DFT results

compound  symmetry  method  energy of formation [eV per atom]
ScNbGe  P4/nmm  r²SCAN  -0.72
MgPd$_{4}$  Cmmm  r²SCAN  -0.39
Sc3Al  P63/mmc  GGA-PBEsol  -0.28
Sm$_{3}$AlO$_{6}$  P2$_{1}$/c  r2SCAN+rVV10  -3.61
BiGaHf$_{2}$Ti$_{4}$O$_{16}$  P$\bar{1}$  r2SCAN+rVV10  -3.00
Ir$_{5}$Be$_{3}$Si$_{2}$  R$\bar{3}$m  r²SCAN  -0.75
TiGeSe3  Fddd  r2SCAN+rVV10  -0.84
Pd$_{7}$RhS$_{8}$  Pm  r²SCAN  -0.44